We ran DFT-r2SCAN on an In atom (bonded to 4 O; 3.73 Å from the defect) at an O vacancy holding one H (charge +1; as H on metal; the missing O was bonded to 1 In and 2 Zn; nearest metals In at 1.9 Å, Zn at 2.2 Å, Zn at 2.3 Å, Zn at 3.3 Å and In at 4.1 Å) in a-InGaZnO4 (low density, 5.24 g/cc) (remark: not checked against measurements; a learned potential made the glass; includes a lasting rearrangement of the glass; without the cell's charged background, about 0.2 eV higher per unit of positive charge; with the core hole its sign may differ) and found that its initial-state indium 1s core-electron binding energy minus its mean value in the film without defects is -0.06 eV and its initial-state In 1s core-level shift (CLS) from the same atom's binding energy in the pristine structure is -0.05 eV.

We ran PBE0-D3(BJ) on r²SCAN+rVV10 geometries on one HF molecule in SiO2 (amorphous, low density) (at one cell's lowest site, centred 2.65 Å from the nearest atom of the undisturbed glass, closest contact H to O 1.71 Å) (remark: not checked against measurements; the glass is a bond-switching model) and found that its insertion energy (from the gas phase, negative when bound) is -0.39 eV.